Simulation summary

Task: estimate the r2SCAN result for an In atom (neighbours O at 2.11, 2.14, 2.16, 2.23, 2.24 and 2.42 Å; nearest metal In at 3.13 Å; 4.88 Å from the defect) at an O vacancy (charge +1; the missing O was bonded to 2 In and 1 Ga; nearest metals In at 2.0 Å, Ga at 2.0 Å, In at 2.1 Å, Ga at 3.3 Å and Zn at 3.5 Å) in amorphous InGaZnO4 cooled from the melt at 3 K/ps (remark: a learned potential made the glass; it may ionize in a larger cell; this form is never the stable one in HSE06).
Answer: integrated s spin density within the atom's PAW sphere 0.002 electrons, l = 1 projected spin population in the atom's PAW augmentation sphere 0.000 electrons and d contribution to the atomic spin moment inside the PAW sphere 0.000 electrons

Q: What does r²SCAN+rVV10 give for antipolar orthorhombic (Pbca) ZrO2 with Er on 6.25% of the cation sites and compensating vacancies on 1.56% of the O sites (stress-free, one quasi-random Zr30Er2O63 cell)?
A: The volume per cation site is 33.99 Å^3.

Task: estimate the PBEsol ΔSCF on r²SCAN+rVV10 geometries result for a surface Si atom (bonded to H and 2 Si, and to O of the adsorbate; 0.3 Å above the adsorbate-free surface's top heavy atom) beside reacted MoO2Cl2 (split into Cl2MoO (on H and Si) and O (on Si)) on H/Si(111) (1 ML, one H on each top Si) (adsorbed at a surface density of 0.87 × 10¹⁴ per cm²) (remark: its lab check passed, but had no case like this; other products may be lower).
Answer: Si 2p3/2 binding energy (referenced to the vacuum level of the adsorbate-free surface, calibrated to one measured line) 104.96 eV and Si 2p3/2 chemical shift referenced to the substrate's own Si 2p3/2 line 0.83 eV

Q: What does PBEsol give for the H_i defect in zinc-blende BAs (charge state -1) (remark: from a small supercell, whose images affect the defect strongly)?
A: The shortest H–B interatomic distance is 1.24 Å, the bond-stretching force constant k between H and its nearest B neighbor is 13.1 eV/Å², the H–B distance (2nd to 4th nearest B atoms) is 2.19 Å, the bond-stretching force constant between hydrogen and each of its 2nd to 4th closest boron atoms is 0.1 eV/Å², the d_H–As (3 nearest As) is 2.33 Å and the k_stretch(H–As) for the 3 nearest As atoms is 2.0 eV/Å².

Task: estimate the transition-state theory on ωB97M-V//r²SCAN+rVV10 result for the reaction Ru(chd)(CO)3 → Ru(chd)(CO)2* + CO (Ru(chd)(CO)3 = tricarbonyl(1,3-cyclohexadiene)ruthenium) at a full inhibitor layer of acetic acid (bound by AcOH + OH* → C2H3O2* + H2O; 3.4 per nm²), less one molecule per cell, on amorphous SiO2 with 4.1 OH per nm² (1.45 nm² cell, gas at 10 Pa) (remark: not checked against measurements; one patch of a glass that a learned potential made; the slab has a lower form; with estimated vibrations).
Answer: common logarithm of the net per-site reaction rate in s⁻¹ at 150 °C, competition from other reactions ignored -8.4, common logarithm of the net per-site reaction rate in s⁻¹ at 250 °C, competition from other reactions ignored -6.8 and common logarithm of the net per-site reaction rate in s⁻¹ at 350 °C, competition from other reactions ignored -5.6

Task: estimate the HSE06 result for P42/nmc tetragonal Hf0.5Zr0.5O2 containing 3.12% lutetium and 3.12% tantalum on the metal sites (unstressed, disorder represented by a single Hf15Zr15LuTaO64 quasirandom cell) (remark: the same calculation in r2SCAN+rVV10 missed its lab check; functionals disagree widely).
Answer: direction-averaged clamped-strain static permittivity 71.4, lowest principal static dielectric constant at constant strain 18.5, intermediate principal static dielectric constant at constant strain 92.2 and highest principal static k value at fixed strain 103.4

Q: What does r²SCAN+rVV10 give for a vacuum-separated HfO2 (100) slab containing 8 cation planes and constructed from the tetragonal structure (space group P42/nmc) (indexed with a = 3.6 Å, b = 3.6 Å, c = 5.2 Å, 3 × (O → 2 F) per 37 Å² surface cell on each side) (remark: not checked against measurements; it may have no barrier to the lower form; only metastable)?
A: The Δd_1,2/d_bulk (cation layers counted from the higher-vacuum-level face) is 10.2 %, the Δd_2,3/d_bulk (cation layers counted from the higher-vacuum-level face) is -2.6 %, the Δd_3,4/d_bulk (cation layers counted from the higher-vacuum-level face) is 3.1 %, the Δd_4,5/d_bulk (cation layers counted from the higher-vacuum-level face) is -1.4 %, the Δd_5,6/d_bulk (cation layers counted from the higher-vacuum-level face) is -0.4 % and the Δd_6,7/d_bulk (cation layers counted from the higher-vacuum-level face) is 8.9 %.

Task: estimate the HSE06-D3(BJ)//r²SCAN+rVV10 result for the reaction O-H* + Mo(NMe2)4 → O-Mo(NMe2)3* + HNMe2 (Mo(NMe2)4 = tetrakis(dimethylamido)molybdenum) on OH-terminated amorphous Al2O3 (7.2 OH nm⁻²) (surface cell area 1.11 nm²) (remark: not checked against measurements; one patch of a glass that a learned potential made; the slab has a lower form).
Answer: E(separated products) − E(separated reactants) -0.81 eV and reaction energy from the separated reactants to the separated products, with the surface annealed -1.35 eV

Q: What does optB88-vdW//r²SCAN+rVV10 give for the reaction Ru(EtCp)(dmpd) → Ru(dmpd)* + EtCp* (Ru(EtCp)(dmpd) = (2,4-dimethylpentadienyl)(ethylcyclopentadienyl)ruthenium) at a full inhibitor layer of butylphosphonic acid (bound by BuPO3H2 → PC4H10O3* + ½ H2; 5.6 per nm²), less one molecule per cell, on bare (100) face of TiN (surface cell area 1.78 nm²) (remark: not checked against measurements; a surface atom is drawn up, over an unknown barrier; its electronic state is in doubt; the top may be a constrained point on the way into the layer)?
A: The transition-state energy relative to the separated reactants is 7.63 eV and the shift of the transition-state energy by the inhibitor, inhibited less uninhibited surface, each at its best site is 7.45 eV.

Task: estimate the HSE06 result for the P_Si defect in β-Si3N4 (defect charge -2, electron spin 1/2, point symmetry ~C1) (remark: this charge is never the stable one).
Answer: total nitrogen spin population 0.32 electrons, total phosphorus spin population 0.57 electrons and total silicon spin population 0.11 electrons

Q: What does rev-vdW-DF2 give for *CH2CHC(CCH)CHC + *O → *CHCHC(CCH)CHC + *OH on Ru(10-15)?
A: The length of the breaking C-H bond in the transition state is 1.53 Å, the d(H–O) at the transition state for the incipient bond is 1.27 Å, the magnitude of the imaginary frequency at the transition state in the rigid-slab approximation is 1656 1/cm, the net Bader charge of the adsorbate at the transition state is -2.11 e and the zero-point energy correction to the forward activation energy is -0.17 eV.

Q: What does RPBE//r²SCAN+rVV10 give for the reaction H* + H* → H2(g) (recombinative desorption) at two bonded surface atoms (Ga-H and As-H) on otherwise clean GaAs(110) (1.35 nm² cell) (remark: r2SCAN+rVV10 missed its lab check on barriers; a higher saddle may lie on the way)?
A: The activation energy is 1.28 eV and the reverse activation energy from the adsorbed products is 1.37 eV.